At the r2SCAN+U level, Co₄F₁₃ in No. 71 shows a formation energy per atom of -1.9 eV/atom.
At the DFT-PBE level, B₂CO₅ in No. 5 (NM calculation) shows a calculated E_gap of 6.6 eV.